Calculated properties

Within r2SCAN+U, CuFeAsO6 (space group C2/c) is found to have a formation energy relative to the convex hull of 137 meV atom⁻¹ and a ρ of 5.47 g/cc.

YSc3Se2 (space group C2/m, #12) was studied in HSE06, where its largest magnitude of the magnetisation integrated over one Sc-centred atomic sphere equals 0.16 Bohr magnetons and its largest magnitude of the magnetisation integrated over one Y-centred atomic sphere equals 0.11 Bohr magnetons.

Within r2SCAN+U shifted to the HSE06 gap, K2LiVF6 (space group Fm-3m, #225) is found to have an absorption threshold for vertical transitions at α = 10 μm⁻¹ of 7.35 eV, an α_dir(589 nm) of 0.00 per μm and a theoretical maximum power conversion efficiency of a 0.5 μm thick solar cell from direct absorption of 0.3 %.

Within r2SCAN, Y6Se2S3 (space group R-3m, #166) is found to have a C11 of 134 GPa, a C12 of 42.6 GPa, a C13 of 62.3 GPa, a C33 of 125 GPa, a C44 of 54.6 GPa and a C14 of -25.9 GPa.

RbNa2In3Br6 (space group C2/m, #12) was studied in r2SCAN+rVV10, where its nearest-neighbour Na–Br distance equals 2.84 Å, its nearest-neighbour In–Br distance equals 2.96 Å and its nearest-neighbour Rb–Br distance equals 3.29 Å.

Within r2SCAN+U, Na5Mo2F13 (space group C2/m, #12) is found to have a valence-band separation Ev1 − Ev2 within the VBM spin channel of 0.00 eV.

Within r2SCAN, LaFeZnAl2 (space group P4/mmm) is found to have a heat of formation of -0.26 eV/atom.

Within r2SCAN+U, AgMn4O8 (space group C2/m, #12) is found to have a mean net atomic charge of Ag from Bader analysis of 0.84 e, a mean net atomic charge of Mn from Bader analysis of 1.93 e and a mean net atomic charge of O from Bader analysis of -1.07 e.